Formula; Case; Theory; Remark; ¹⁷O quadrupolar coupling constant C_Q [MHz]; EFG asymmetry parameter η
amorphous InGaZnO4 (cooled at 270 K/ps); O atom (bonded to 2 In, 1 Ga and 1 Zn at 1.86 to 2.42 Å), defect-free, quenched sample 7; DFT (r2SCAN); "such values missed their lab check; a learned potential made the glass"; 3.50; 0.38